Computed values

Q: What does RS-DDH give for tellurium incorporated on the vanadium sublattice in monoclinic LuVO4 (space group C2/c, #15) (1/4 substitution) (remark: doubtful)?
A: The calculated largest gap near EF is 1.966 eV.
Experimentally, undoped LuVO4 (I41/amd) has a band gap of 3.8 eV (single crystal).

Task: estimate the DFT (LDA) result for a neutral vacant iodine site (site 2 of 2) in hexagonal AgI (space group P63mc, #186) (32-atom supercell) (remark: doubtful: the moment doesn't fit the electron count, so bands are partly filled on this k-mesh).
Answer: calculated largest gap near EF 0.678 eV and calculated energy gap between occupied and unoccupied states 0.000 eV
Measurements on undoped AgI (wurtzite, P63mc) find a band gap of 2.8 eV (300 K).

Task: estimate the DFT (PBEsol) result for neutral interstitial fluorine in tetragonal RbClF (space group I4/mmm, #139) (30-atom supercell).
Answer: calculated largest gap near EF 2.925 eV and calculated energy gap between occupied and unoccupied states 0.018 eV

Q: What does hybrid DFT (HSE06) give for tetragonal HfGeO4 (space group P4/nbm, #125)?
A: The calculated largest gap near EF is 5.884 eV and the calculated energy gap between occupied and unoccupied states is 5.884 eV.

Q: What does LC-ωPBE give for Cs2MoCl4I2 (space group I4/mmm) (remark: doubtful)?
A: The calculated largest gap near EF is 6.777 eV.

Q: What does HISS give for Mn substituting for Li (site 2 of 2) in Li6CoO4 (space group P42/nmc) (8.33% Mn)?
A: The calculated largest gap near EF is 2.022 eV, the calculated energy gap between occupied and unoccupied states is 2.022 eV, the total magnetization of the cell is 10 Bohr magnetons and the maximum local spin moment is 4.053 Bohr magnetons.

Q: What does DSH+SOC give for rhombohedral Ti3Si5C8 (space group R3m, #160)?
A: The calculated largest gap near EF is 1.590 eV and the calculated energy gap between occupied and unoccupied states is 1.590 eV.

Task: estimate the hybrid DFT (HSE06) result for orthorhombic In5Ga3P6Sb2 (space group Fmm2, #42).
Answer: calculated largest gap near EF 1.070 eV and calculated energy gap between occupied and unoccupied states 1.070 eV